First-principles data

Task: estimate the PBE0-D3(BJ)//ωB97X-D3(BJ) result for gaseous Ru(dmpd)2 (name: bis(2,4-dimethylpentadienyl)ruthenium) (remark: not checked against measurements; the ion is at best metastable).
Answer: adiabatic electron affinity (the anion is rearranged) -0.22 eV and anion vertical detachment energy (the anion is rearranged) 1.23 eV

Q: What does LC-ωPBE-D3(BJ)/SMD//B3LYP-D4 with no outer waters give for [Mn(HO$_{2}$)$_{2}$(H$_{2}$O)$_{4}$](aq) + HO$_{2}$⁻(aq) ⇌ [Mn(HO$_{2}$)$_{3}$(H$_{2}$O)$_{3}$]⁻(aq) + H$_{2}$O (ligand, in any protonation state: peroxide) (remark: the same calculation in ωB97M-V/SMD missed its lab check; the method's mean absolute error on like measurements is 8.8 log units)?
A: The log10 of the binding constant at 25 °C is 4.6.

Task: estimate the r2SCAN+rVV10 result for HfCl$_{4}$ on the pristine SrO-terminated (001) surface of tetragonal SrTiO$_{3}$ (coverage 0.83 per nm², intact) (remark: the real surface's reconstruction is left out; a bond of the surface opens).
Answer: net Bader charge on the adsorbate -0.43 e and vacuum level shift on adsorption 1.89 eV

Q: What does r2SCAN+rVV10 give for the ligand transfer F* + TiCl4 → Cl* + TiFCl3, which hands Cl to a top Ti atom (originally bonded to 4 O and 2 F) on fluorinated anatase TiO$_{2}$(101) with an F coverage of 10.3 nm⁻² (1.16 nm² cell)?
A: The zero-point correction to the activation barrier (from the adsorbed state) is -0.01 eV, the zero-point correction to the transition-state energy (relative to the separated reactants) is 0.01 eV, the zero-point correction to the adsorption energy before reaction is 0.01 eV and the zero-point correction to the reaction energy (from the separated reactants to the separated products) is 0.00 eV.

Task: estimate the B3LYP-D4/C-PCM result for the third transition state in the aqueous cleavage of the Sc-N bond of Sc(OH)2(H2O)-NHSc(OH)2(H2O) (a cluster model of ScN) by H2O2 (keeping its O-O bond) (3 further explicit waters, etchant at 1 mol/L, a path on which the metal first binds the new group; at this point: Sc-N breaks and H transfer).
Answer: Sc-N distance (bond to the leaving group) 2.901 Å and magnitude of the imaginary frequency 144 cm-1

Q: What does rev-vdW-DF2 give for oxygen interstitial in the subsurface region of Cu(100) (1.7 O atoms/nm², most stable site 2.15 to 4.3 Å deep) (remark: this method missed its lab check on pure metals)?
A: The absorption energy (O taken from gaseous H2O minus H2, negative if exothermic) is 2.30 eV and the energy relative to O on the surface is 2.04 eV.

Q: What does RPBE + transition-state theory with r2SCAN vibrations give for the Al adatom on Li-terminated L12 Al3Li(100) (top atoms shifted to the lowest form found in the cut's own cell) (remark: the same calculation in r2SCAN missed its lab check on pure metals' adatoms; its lowest form is Al on Li's site plus Li adatom; may not be converged with the cell's size; this form of the face wouldn't be stable in equilibrium)?
A: The log10 of the defect's own diffusion coefficient in cm²/s at 300 °C is -3.0, the log10 of the surface mass-transport diffusivity δD in cm³/s at 100 °C (stoichiometric crystal) is -14.6, the log10 of the surface mass-transport diffusivity δD in cm³/s at 300 °C (stoichiometric crystal) is -12.3 and the log10 of the surface mass-transport diffusivity δD in cm³/s at 400 °C (stoichiometric crystal) is -11.7.

Task: estimate the rev-vdW-DF2 result for an adlayer of dmbd on Ru(0001) (1.02 nm² cell, dmbd: 2,3-dimethylbutadiene) (remark: not checked against measurements; a forced packing, past saturation).
Answer: mean adsorption energy per adsorbate (negative if bound) (3.9 per nm²) -0.79 eV

Q: What does HSE06 (partly with r2SCAN force constants) + T-matrix and Boltzmann transport give for C on P's site in zinc-blende GaP (space group F-43m) (charge -1, no free-carrier scattering, 1e20 defects/cm³) (remark: the same calculation in r2SCAN missed its lab check on dopants that give free carriers; the defect's scattering is probably a little low)?
A: The mean phonon-defect scattering rate from the force-constant change alone (0.5 THz) is 0.00089 ns⁻¹, the mean phonon-defect scattering rate from the force-constant change alone (1 THz) is 0.023 ns⁻¹, the mean phonon-defect scattering rate from the force-constant change alone (1.5 THz) is 0.20 ns⁻¹, the mean phonon-defect scattering rate from the force-constant change alone (2 THz) is 1.2 ns⁻¹ and the mean phonon-defect scattering rate from the force-constant change alone (3 THz) is 20 ns⁻¹.

Q: What does transition-state theory on ωB97M-V//PBE0-D3(BJ) give for the gas-phase reaction Sb(NMe2)3 + HF → SbF(NMe2)2 + HNMe2 (remark: not checked against measurements; the reactants first form a complex; the barrier from the reactants' complex may be much higher)?
A: The log10 of the rate per molecule in s⁻¹ under 100 Pa of the co-reactant (200 °C) is 6.9, the log10 of the rate per molecule in s⁻¹ under 100 Pa of the co-reactant (300 °C) is 6.2 and the log10 of the rate per molecule in s⁻¹ under 100 Pa of the co-reactant (400 °C) is 5.6.

Task: estimate the r2SCAN+rVV10//rev-vdW-DF2 result for Al(C$_{2}$H$_{5}$)$_{2}$F adspecies on the Al termination of Al$_{3}$Ta(110) (remark: the same calculation in rev-vdW-DF2 missed its lab check on binding energies).
Answer: harmonic free energy of adsorption at 10 Pa (200 °C) -0.56 eV, harmonic free energy of adsorption at 10 Pa (300 °C) -0.27 eV and harmonic free energy of adsorption at 10 Pa (400 °C) 0.02 eV

Task: estimate the PBEsol result for perovskite-phase SrTiO$_{3}$ with Hf occupying 1 of the Ti sites in 4 formula units ((001) film at +2% biaxial strain, space group P1, pseudocubic axes a ≤ b) (remark: not checked against measurements; for one orientation of the dopants; omits the quantum motion that keeps real SrTiO3 non-polar; includes local shifts around the defects).
Answer: mean polar displacement of Ti along a 0.116 Å, mean polar displacement of Ti along b 0.117 Å and mean polar displacement of Ti along c 0.047 Å

Q: What does ωB97X-D3(BJ) give for gaseous TiCpCl2⁻ (triplet, anion of: dichloro(cyclopentadienyl)titanium)?
A: The zero-point energy is 2.339 eV.

Task: estimate the r2SCAN result for an interstitial N2 molecule in amorphous In-Ga-Zn oxide (In:Ga:Zn = 2:1:2) (charge 0, as an N2 molecule, with N bonded to no metal, and N bonded to no metal) (remark: a learned potential made the glass).
Answer: N-N bond length 1.098 Å, highest harmonic wavenumber of the defect's atoms, with the host held 2344 cm-1 and mean Bader charge of that N -0.06 e

Q: What does r2SCAN+rVV10 give for polar orthorhombic (Pca21) Hf0.75Zr0.25O2 with La on 6.25% of the cation sites and compensating vacancies on 1.56% of the O sites (stress-free, one quasi-random Hf23Zr7La2O63 cell, single domain, axis 1 the long one and 3 along the polarization as counted from fluorite)?
A: The clamped-ion piezoelectric constant e33 is 0.59 C/m², the internal-strain part of the piezoelectric constant e33 is -2.07 C/m² and the clamped-ion elastic constant C33 is 429 GPa.

Q: What does ωB97M-V//ωB97X-D3(BJ) give for TeO$_{2}$Cl⁻(g) → TeO$_{2}$(g) + Cl⁻(g) (remark: not checked against measurements)?
A: The dissociation energy at 0 K is 2.14 eV.

Task: estimate the r2SCAN with a full core hole result for an O atom (neighbours Ga at 1.83 Å (which has 4 O), Ga at 1.89 Å (4 O), In at 2.16 Å (6 O)) in InGaZnO$_{4}$ with an amorphous structure (defect-free, quenched sample 5, 1 eV broadening, energy scale calibrated to ZnO's measured peak) (remark: such values missed their lab check; a learned potential made the glass).
Answer: onset of the O K-edge absorption (where the cross-section reaches 0.25 Mb) 532.32 eV, centroid of the O K-edge absorption (over 528 to 548 eV) 538.57 eV, peak energy of the O K-edge absorption (1st of 4 peaks) 533.5 eV, peak energy of the O K-edge absorption (2nd of 4 peaks) 535.7 eV, peak energy of the O K-edge absorption (3rd of 4 peaks) 538.6 eV and peak energy of the O K-edge absorption (4th of 4 peaks) 546.4 eV

Q: What does r2SCAN give for TaN (space group P-6m2) (WC-type structure, in uniaxial strain normal to (10-10), lateral lattice held)?
A: The stiffness of the softest long-wavelength acoustic wave (at 18% tensile strain) is 11.5 GPa.

Task: estimate the LAK on r2SCAN geometries result for an O atom (neighbours Ga at 1.86 Å (which has 4 O), Ga at 1.93 Å (5 O), Ga at 2.02 Å (5 O); 2.68 Å from the defect) at an O vacancy holding one H (charge 0; as H on metal; the missing O was bonded to 3 Ga; nearest metals Ga at 1.4 Å, Ga at 1.8 Å, Ga at 2.6 Å, Ga at 3.4 Å and Ga at 3.5 Å) in Ga$_{2}$O$_{3}$ with an amorphous structure (remark: not checked against measurements; a learned potential made the glass; this form is never the stable one in HSE06).
Answer: isotropic ¹⁷O hyperfine coupling -94.0 MHz, principal ¹⁷O hyperfine value (smallest in size) -70.0 MHz, principal ¹⁷O hyperfine value (middle in size) -72.0 MHz and principal ¹⁷O hyperfine value (largest in size) -139 MHz

Task: estimate the r2SCAN result for substitutional Ta at the Ni site of the Σ5 (310)[001] symmetric tilt grain boundary in CsCl-type NiAl (substituting for Ni 1.2 Å from the boundary plane, one solute atom per 0.78 nm²) (remark: not checked against measurements).
Answer: segregation energy from a substitutional site in bulk NiAl (negative if bound) -1.66 eV

Task: estimate the r2SCAN ΔSCF on r2SCAN+rVV10 geometries result for a Cl atom (bonded to Si, and to Ti of the surface; Cl-Si 2.17 Å, Cl-surface Ti 2.64 Å) of intact adsorbed Si2Cl6 on TiSi$_{2}$(001) (Strukturbericht C54, clean surface) (coverage 0.64 per nm²) (remark: its lab check passed, but had no case like this; the thin slab distorts; the surface is metastable, as it has a lower form; partly dissociated, with a bond stretched by over 18%; at best metastable, as a reacted form is lower; a bond of the surface opens).
Answer: core-level Cl 2p3/2 binding energy (from the Fermi level, calibrated to one measured line) 199.97 eV

Task: estimate the rev-vdW-DF2 result for the reaction NH2* → NH* + H* on Rh(111) precovered with 7.9 NH per nm² (1.01 nm² cell) (remark: not checked against measurements; the layer rearranges into a higher form than its reference, and a lower one may exist).
Answer: reaction energy (each species adsorbed separately) 0.58 eV

Q: What does ωB97M-V//ωB97X-D3(BJ) give for the gas-phase abstraction Cu(iPr-amd) + CH3 → Cu(CH3CH(CH2)NC(CH3)NCH(CH3)CH3) + CH4 (iPr-amd: N,N'-diisopropylacetamidinate)?
A: The Eckart tunneling factor at the highest transition state (100 °C) is 23, the Eckart tunneling factor at the highest transition state (200 °C) is 6.3, the Eckart tunneling factor at the highest transition state (300 °C) is 3.4 and the Eckart tunneling factor at the highest transition state (400 °C) is 2.4.

Q: What does B2GP-PLYP-D3(BJ)//ωB97X-D3(BJ) give for the MoClBr⁻ + Br dissociation channel of electron attachment to an isolated MoClBr$_{2}$ molecule (remark: not checked against measurements)?
A: The thermochemical threshold energy at 0 K is 0.96 eV.